Calculated properties

GFN1-xTB (tight binding) predicts that PbSi$_{2}$N$_{4}$ [Cc] has an average volume per atom of 12.4 Å3/atom.
WC predicts that HfTiW$_{2}$Mo$_{2}$ [Imm2] (biaxial ε$_{∥}$ = +2%, (001) plane) has an average volume per atom of 17.7 Å3/atom.